First-principles data

According to PBEsol+SOC, MgAg (R-3m) has an electronic DOS in a window of about ±0.2 eV centered on the Fermi energy of 0.319 states/eV per atom.
At the r2SCAN+D3(BJ) level, GeC (Imm2) shows an electronic DOS in a window of about ±0.2 eV centered on the Fermi energy of 0.051 states/eV per atom.
According to RPBE, Li2NbOsO6 (R3) has an electronic DOS in a window of about ±0.2 eV centered on the Fermi energy of 0.611 states/eV per atom.
At the DFT (PBEsol) level, Zr2W (Cmmm) shows an electronic DOS in a window of about ±0.2 eV centered on the Fermi energy of 1.328 states/eV per atom.
According to DFT-LDA, ordered CoPS1.5Se1.5 (R3) has an electronic DOS in a window of about ±0.2 eV centered on the Fermi energy of 0.193 states/eV per atom.
According to PBEsol+U, WS3 (Pm-3m) has an electronic DOS in a window of about ±0.2 eV centered on the Fermi energy of 0.592 states/eV per atom.
At the DFT (PBE) level, LaCeH6 (R-3m) (-3.6% biaxial strain in the (11-20) plane) shows an electronic DOS in a window of about ±0.2 eV centered on the Fermi energy of 0.882 states/eV per atom, a spin polarisation in the vicinity of the Fermi level of 96.18 % and a largest local magnetic moment (spin contribution) of 0.892 Bohr magnetons.
According to DFT (PBE), MoBiN3 (P4mm) has an electronic DOS in a window of about ±0.2 eV centered on the Fermi energy of 0.130 states/eV per atom.
At the rev-vdW-DF2 level, Ge2SbGaTe5 (P3m1) (+0.75% biaxial strain in the (0001) plane) shows an electronic DOS in a window of about ±0.2 eV centered on the Fermi energy of 0.279 states/eV per atom, a strain energy of 0.583 meV atom⁻¹ and a mean in-plane normal stress in the tension-positive convention of 0.486 GPa.
At the DFT (PBE) level, PdTiSi2 (Pmn21) (+2% uniaxial strain along [100]) shows an electronic DOS in a window of about ±0.2 eV centered on the Fermi energy of 0.447 states/eV per atom, a strain energy of 2.230 meV atom⁻¹ and a uniaxial stress (tension positive) of 2.412 GPa.
According to DFT (PBE), ordered PtSi0.25Ge0.75 (Pm) (+0.5% biaxial strain in the (100) plane) has an electronic DOS in a window of about ±0.2 eV centered on the Fermi energy of 0.247 states/eV per atom.
According to DFT-LDA, TaScGe4 (F222) (+1.6% uniaxial strain along [100]) has an electronic DOS in a window of about ±0.2 eV centered on the Fermi energy of 0.355 states/eV per atom.